When ordered YTa0.5Nb0.5O4 in C222, no. 21 (ε_[001] = +1.2%, uniaxial) is calculated with PET-MAD-S 1.6+D3(BJ) (machine-learned potential), the total energy per atom referenced to zero strain is 0.594 meV/atom and the applied uniaxial stress (σ > 0 for tension) is 1.157 GPa.

We ran MACE-MPA-0 (machine-learned potential) on ordered Hf0.5Zr0.25Ti0.25O2 in P-42m, no. 111 (under biaxial strain of -1.2% in the (001) plane) and found that its total energy per atom referenced to zero strain is 4.332 meV/atom and its average of the two in-plane principal stresses (tension taken as positive) is -5.350 GPa.